First-principles data

| Crystal | Space group | Case | Method | Remark | Result |
|---|---|---|---|---|---|
| rhombohedral CuAuSn | R-3m | at the lattice parameters of CuInSn | PBEsol+D3(BJ) | - | density of states within about 0.2 eV of the Fermi energy 0.394 states/eV per atom |
| trigonal barium disilicide | P-3m1 | - | HSE06 | - | density of states within about 0.2 eV of the Fermi energy 0.203 states/eV per atom; average vF 6.221 10⁵ m/s |
| monoclinic CoNiCu8 | P2/m | - | HSE06 | - | density of states within about 0.2 eV of the Fermi energy 0.247 states/eV per atom; electron spin polarization in an energy window around EF -13.97 %; largest single-site spin moment (m_max) 2.235 μB |
| MgAu2ZnSn | P3m1 | on the lattice of MgAu2ZnAl | r2SCAN | - | density of states within about 0.2 eV of the Fermi energy 0.159 states/eV per atom |
| Z-phase NbCrN | - | - | WC | - | density of states within about 0.2 eV of the Fermi energy 0.379 states/eV per atom |
| rhombohedral Zr2InN | R-3m | - | LDA | - | density of states within about 0.2 eV of the Fermi energy 0.432 states/eV per atom; average vF 3.685 10⁵ m/s |
| tetragonal WPt3 | P4/mmm | - | AM05 | - | density of states within about 0.2 eV of the Fermi energy 0.740 states/eV per atom; average vF 5.296 10⁵ m/s |
| tetragonal YAu2Si2 | I4/mmm | - | HSE06 | - | density of states within about 0.2 eV of the Fermi energy 0.188 states/eV per atom |
| tetragonal MgPt2In | P4/mmm | - | r2SCAN+SOC | - | density of states within about 0.2 eV of the Fermi energy 0.232 states/eV per atom; average vF 10.57 10⁵ m/s |
| CrB-type yttrium monosilicide | - | uniaxially strained by +1.6% along [100] | PBEsol | - | density of states within about 0.2 eV of the Fermi energy 0.519 states/eV per atom; average vF 4.398 10⁵ m/s; strain energy per atom 2.324 meV atom⁻¹; stress along the uniaxial loading direction (positive for tension) 2.247 GPa |
| tetragonal SrCuGe3 | I4mm | at the lattice parameters of SrPtGe3 | PBEsol | - | density of states within about 0.2 eV of the Fermi energy 0.250 states/eV per atom |
| hexagonal ReIn | P6/mmm | at the lattice parameters of MnIn | r2SCAN | - | density of states within about 0.2 eV of the Fermi energy 0.403 states/eV per atom |
| tetragonal LaCu2AsP | I4mm | - | r2SCAN | - | density of states within about 0.2 eV of the Fermi energy 0.324 states/eV per atom; intraband plasma frequency ωp (isotropic average) 4.282 eV; free-carrier plasma energy in the ab plane 3.572 eV; Drude plasma frequency for light polarized along c 5.429 eV; ρ0λ averaged over transport directions 18.28 10⁻¹⁶ Ω m²; basal-plane ρλ 24.34 10⁻¹⁶ Ω m² |
| B1 cadmium(II) oxide | - | uniaxially strained by -0.8% along [001] | r2SCAN-L | - | density of states within about 0.2 eV of the Fermi energy 0.168 states/eV per atom; average vF 1.994 10⁵ m/s; strain energy per atom 0.406 meV atom⁻¹; stress along the uniaxial loading direction (positive for tension) -1.162 GPa |
| tetragonal Sc2ZrIn | P4/mmm | biaxially strained by -1% in the (001) plane | PBEsol | - | density of states within about 0.2 eV of the Fermi energy 0.970 states/eV per atom; average vF 2.708 10⁵ m/s; strain energy per atom 1.111 meV atom⁻¹; half-trace of the in-plane stress tensor (compression negative) -0.638 GPa |
| trigonal RbLiZnF6 | P312 | uniaxially strained by +0.75% along [0001] | LDA | doubtful: the average over energy may be far from the value at the Fermi level itself, and can even change the other way | density of states within about 0.2 eV of the Fermi energy 1.228 states/eV per atom |